According to r2SCAN, Ge_3≡Ge• with added OH near the interface of HfO2 on Ge(001) (0.6 Å into the Ge from interface 2, the lower (001) face of Ge against HfO2) (remark: one site in one model; the site was built around H, so may be tight; a lower structure may be missing; the passivant also bonds to other atoms; not checked against measurements) has an OH binding energy (positive = bound) vs. the free radical, charge state -1 before and after of 2.75 eV.
According to HISS, an As dangling bond (backed by two Ga and one In) with added OH near the interface of Al2O3 on In0.5Ga0.5As(110) (1.0 Å into the In0.5Ga0.5As from interface 2, the lower (110) face of In0.5Ga0.5As against Al2O3) (remark: one site in one model; the site was built around H, so may be tight; a lower structure may be missing; the passivant also bonds to other atoms; not checked against measurements) has an OH binding energy (positive = bound) vs. the free radical, charge state 0 before and after of 2.57 eV, an OH binding energy (positive = bound) vs. the free radical, charge state -1 before and after of 1.07 eV, an OH binding energy (positive = bound), free-radical reference, Fermi level at the top of the In0.5Ga0.5As valence band of 2.57 eV, a binding energy of OH relative to the free radical (positive = bound), Fermi energy at the In0.5Ga0.5As gap centre of 2.16 eV and an OH dissociation energy to the free OH radical, Fermi level at the conduction-band edge of In0.5Ga0.5As of 1.74 eV.